DFT results

formula; space group; system; functional; result
tetragonal Ag2Cu5; I4/mmm, No. 139; -; r²SCAN+rVV10; V/N 12.9 Å3/atom
orthorhombic Mg2Co2Ga; Immm, No. 71; on the lattice of Mg2Pd2Ga; PBEsol+DMFT; "largest persistent d-electron local moment in the paramagnet 0.660 μ_B; largest instantaneous d-electron local moment 1.474 μ_B; quasiparticle mass renormalisation 2.233"
tetragonal AgSbH6; P4/mmm, No. 123; P4/mmm order with 67% unlike pairs; RPA@r²SCAN; energy per atom referenced to the Fm-3m atomic arrangement 36.62 meV atom⁻¹
cubic CsNa2As; Fm-3m, No. 225; -; DFT (LDA); theoretical direct gap Eg,dir 0.682 eV
trigonal Ga2AlBP3Sb; P3m1, No. 156; +1.5% biaxial strain in the (0001) plane; DFT (PBEsol); V/N 20.2 Å3/atom
PbCa2NP; P4/mmm; -; SevenNet-l3i5 (machine-learned potential); bulk modulus B0 56 GPa
rhombohedral V2Fe2Co3; R3m, No. 160; on the lattice of Mn2Fe2Co3; DFT (PBEsol); magnetic moment 0.92 μB/atom
orthorhombic NaAgO2; Cmcm, No. 63; -; SevenNet-l3i5 (machine-learned potential); V/N 15.9 Å3/atom
tetragonal Ta4CrMn3; P4/mmm, No. 123; -; vdW-DF-C09; "electronic density of states near the Fermi level (within about 0.2 eV) 0.641 states/eV per atom; maximum site-projected spin moment 0.001 μ_B"
tetragonal Ta5Mn3; P4/mmm, No. 123; +1.5% uniaxial strain along [001]; DFT (r2SCAN); "electronic density of states near the Fermi level (within about 0.2 eV) 0.316 states/eV per atom; strain-induced change in total energy 3.273 meV atom⁻¹; longitudinal stress in uniaxial tension (+) or compression (−) 4.648 GPa"
orthorhombic ThTeF2; Pmmn, No. 59; -; DFT (PBEsol); "lowest photon energy hν with α ≥ 10 μm⁻¹ 1.665 eV; reflectivity R(λ = 589 nm) 30.05 %; refractive index n (λ = 589 nm) 3.206; 589 nm extinction coefficient 0.800; refractive index n (λ = 193 nm) 1.447; 193 nm extinction coefficient 1.856"
orthorhombic Cd3GeS3Te; Amm2, No. 38; -; OFR2; theoretical direct gap Eg,dir 1.462 eV
tetragonal La3Ni2N6; I4/mmm, No. 139; -; DFT (r2SCAN); "mass density 7.005 g/cc; mean nearest-neighbour distance 2.064 angstrom; lattice constant a 3.810 angstrom; lattice constant c 20.18 angstrom; mean distance between the nickel site and the 5 closest atoms 1.921 angstrom"
LuAgO2; P63/mmc; -; DFT (PBEsol); "isotropic shear modulus μ (Hill approximation) 32.48 GPa; Young's modulus (Voigt–Reuss–Hill average) 89.53 GPa; second-order elastic constant C11 183.9 GPa; second-order elastic constant C12 62.47 GPa; second-order elastic constant C13 88.41 GPa"
trigonal In2Ga3Al3P8; P3m1, No. 156; -; hybrid DFT (HSE06); ΔHf -0.51 eV per atom
triclinic Pb4Sb6S13; P1, No. 1; at 0.5 GPa; r²SCAN+rVV10+SOC; theoretical direct gap Eg,dir 1.145 eV